According to WC, indium sulphide (space group Imm2) (uniaxially strained by +2% along [100]) has a computed band gap of 0.73 eV. In experiments on unstrained In2S3 (β, I41/amd), the band gap is 2.0 eV. At the PBEsol level, Ti3Si (space group Pm-3n) (at the lattice parameters of V3Si) shows a lowest zone-center optical phonon frequency (negative if imaginary) of 217.2 cm^-1. According to PBEsol, MgGa2Te3Se (space group P1) (remark: without LO-TO splitting) has a maximum zone-center phonon frequency (no LO-TO splitting) of 269 cm^-1. At the PBEsol level, CaSrBiAsO6 (space group R3) shows a lowest zone-center optical phonon frequency (negative if imaginary) of 115.2 cm^-1. According to PBEsol, WIn2AsO8 (space group Cmmm) (remark: without LO-TO splitting) has a maximum zone-center phonon frequency (no LO-TO splitting) of 816 cm^-1. According to r2SCAN+rVV10, ScNbMn2 (space group P4/mmm) has a mean atomic volume of 17.3 Å³ per atom. At the TASK level, ZnGeN2 (space group I-42d) shows a computed band gap of 2.60 eV. In experiments on ZnGeN2 (Pna21), the band gap is 3.2 eV. At the SevenNet-0 (machine-learned potential) level, MgRuGa (space group I4mm) shows a mean atomic volume of 16.2 Å³ per atom. At the r2SCAN+D3(BJ) level, MgAg5 (space group P-62m) shows a density of electronic states g(E) within roughly 0.2 eV on either side of the Fermi level of 0.267 states/eV per atom. At the revTPSS level, AuPd (space group P-6m2) (at the lattice parameters of PtPd) shows a density of electronic states g(E) within roughly 0.2 eV on either side of the Fermi level of 0.557 states/eV per atom and an average Fermi velocity of 5.965 10⁵ m/s. At the PET-OMat-S (machine-learned potential) level, SrLaAu4 (space group Cmmm) shows a mean atomic volume of 25.7 Å³ per atom. At the MACE-MPA-0 (machine-learned potential) level, GaBP2 (space group R3m) shows a lowest zone-center optical phonon frequency (negative if imaginary) of 118.3 cm^-1.